{"compound": "monoclinic BaCaLaNbO6", "space_group": "Cm", "method": "RPA@r²SCAN", "remark": "doubtful: the cell and its end members may not have kept one structure", "energy of mixing from Ba2LaNbO6 and Ca2LaNbO6 in the C2/m structure [meV/atom]": 15.03}